First-principles data

With r²SCAN+D3(BJ), we obtain for V4Te7Se (P3m1) (remark: doubtful: the cell and its end members may not have kept one structure) an E<sub>mix</sub> (ref. VTe<sub>2</sub> and VSe<sub>2</sub>, both P-3m1) of -20.17 meV/atom.